First-principles data

At the r2SCAN-D4//ωB97X-D3(BJ) level, the gas-phase dissociation Pd(hfac)2 → Pd(hfac) + hfac (hfac: hexafluoroacetylacetonato) (remark: not checked against measurements) shows a bond dissociation energy D_0 of 3.89 eV.
According to r2SCAN meta-GGA, an O atom (bonded to 1 Ga and 2 Zn at 1.90 to 1.94 Å) in amorphous 4:2:3 indium-gallium-zinc oxide (melt-quench model no. 6, without defects) (remark: such values missed their lab check; a learned potential made the glass) has a ¹⁷O NMR quadrupolar coupling parameter C_Q of 3.42 MHz and an electric-field-gradient (EFG) asymmetry η of 0.27.
At the r2SCAN+rVV10 with HSE06 band edges level, Al on Mo's site in 2H-MoS2 in P63/mmc (remark: a charge may not be stable; a lower state may be missing; this method missed its lab check) shows a minimum stable charge state of -3 e.
According to r2SCAN+rVV10//rev-vdW-DF2, Ru(cyclo[C(CHCH3)CHCHCHCH])(dmpd) adsorbed on Ru(0001) (dmpd: 2,4-dimethylpentadienyl) (remark: the same calculation in rev-vdW-DF2 missed its lab check) has a reaction energy of formation from solid ruthenium, gaseous CH₄ and gaseous H₂ of 11.57 eV.